Calculated properties

r2SCAN+rVV10 run on rearranged, otherwise clean β-Ga₂O₃(010) slab with HCl adsorbed at an areal density of 7.3 nm⁻², simulation cell with a 1.37 nm² cross-section parallel to the surface (remark: a rebuilt layer, which a real surface needn't reach; from a provisional projection) finished: mean Cl-Ga ICOHP (added Cl bonded to 1 Ga) = -6.76 eV, mean Cl-Ga bond order ICOBI (added Cl bonded to 1 Ga) = 0.85